DFT results

Nb3Ga2 (P4/mbm)
functional: DFT-r2SCAN
reflectance (450 nm): 48 %
reflectance (550 nm): 50 %
reflectance (633 nm): 51 %
reflectance (650 nm): 51 %

Mg5Pd2Au (Pbam, no. 55)
functional: DFT-r2SCAN
reflectance (450 nm): 66 %
reflectance (550 nm): 74 %
reflectance (633 nm): 77 %
reflectance (650 nm): 78 %

YMgRh4Al2 (P4/mmm, no. 123)
functional: DFT-r2SCAN
reflectance (450 nm): 41 %
reflectance (550 nm): 56 %
reflectance (633 nm): 57 %
reflectance (650 nm): 57 %

Au2SnP2 (Cmcm)
functional: DFT-r2SCAN
reflectance (450 nm): 47 %
reflectance (550 nm): 51 %
reflectance (633 nm): 47 %
reflectance (650 nm): 47 %

Sc2CuAl8 (P4/mmm)
functional: DFT-r2SCAN
reflectance (450 nm): 60 %
reflectance (550 nm): 58 %
reflectance (633 nm): 53 %
reflectance (650 nm): 53 %

Ti3TaC4 (Cmmm, no. 65)
functional: DFT-r2SCAN
reflectance (450 nm): 45 %
reflectance (550 nm): 44 %
reflectance (633 nm): 41 %
reflectance (650 nm): 40 %

Mg4In2Ga (Immm, no. 71)
functional: DFT-r2SCAN
reflectance (450 nm): 83 %
reflectance (550 nm): 80 %
reflectance (633 nm): 79 %
reflectance (650 nm): 79 %

BaMg2AuGa (I4mm)
functional: DFT-r2SCAN
reflectance (450 nm): 63 %
reflectance (550 nm): 61 %
reflectance (633 nm): 66 %
reflectance (650 nm): 66 %

Sc2IrGa (Fm-3m, no. 225)
functional: DFT-r2SCAN
reflectance (450 nm): 39 %
reflectance (550 nm): 29 %
reflectance (633 nm): 42 %
reflectance (650 nm): 46 %

Ti2NiIr (Fm-3m, no. 225)
functional: DFT-r2SCAN
reflectance (450 nm): 50 %
reflectance (550 nm): 45 %
reflectance (633 nm): 38 %
reflectance (650 nm): 38 %

Sc4Ru3Ir (I4/mmm, no. 139)
functional: DFT-r2SCAN
reflectance (450 nm): 40 %
reflectance (550 nm): 42 %
reflectance (633 nm): 37 %
reflectance (650 nm): 36 %

BaNiZrS3 (Cmcm)
functional: DFT-r2SCAN
reflectance (450 nm): 36 %
reflectance (550 nm): 36 %
reflectance (633 nm): 38 %
reflectance (650 nm): 39 %